## orthorhombic thallium(III) bromide (Cccm, no. 66)
HSE06 results
calculated E$_g$: 2.5 eV

## Sr₃Ca₂LuAlSn₅O₁₈ (P2₁/m)
HSE06 results
calculated E$_g$: 4.2 eV